Q: What does DD-PBE0 give for oxygen vacancy (V_O) in low-density amorphous InGaZnO4 (ρ = 5.24 g/cm³) (remark: a learned potential made the glass; may be too deep; leaves out levels buried in the valence band)?
A: The σ of the occupied KS defect level over sites, charge 0 is 0.27 eV.